First-principles data

| Crystal | System | Method | Si-Ge bond length of the newly formed bond in the product [Å] | H-Sn bond length of the newly formed bond in the product [Å] |
|---|---|---|---|---|
| H/Ge(001)-(2×1), H-covered everywhere but the reaction site | reaction Si3H8(g) → SiH(SiH3)2* + H* (dissociative adsorption; SiH(SiH3)2 goes to the Ge atom and H to the Sn atom) at the two atoms of one dimer (bare Ge and bare Sn), 2.56 nm² cell | r²SCAN+rVV10 | 2.40 | 1.72 |